Computed values

KInTe₂ (I4/mcm, #140) by PBE => formation energy -0.8 eV/atom
HfSnS₄ (P2/m, #10) by LDA (remark: doubtful: it includes the strain energy of another functional's geometry) => formation energy -1.0 eV/atom
NaBe₃MnF₉ (P6̄c2, #188) by PBE+U => formation energy -3.4 eV/atom
AuIn₃ (Immm, #71) by r²SCAN+rVV10 (remark: doubtful: it includes the strain energy of another functional's geometry) => formation energy -0.1 eV/atom